DFT results

| formula | space group | method | formation energy per atom [eV/atom] |
|---|---|---|---|
| B₄CaIr₄Mg | F222, #22 | DFT (r2SCAN) | -0.6 |
| AgGd₂Pd₅ | P4/mmm, #123 | DFT (r2SCAN) | -0.8 |
| KVF3 | I4/mcm | r2SCAN+U | -3.1 |
| Cl₆O₇Si₅ | C2, #5 | DFT (r2SCAN) | -2.4 |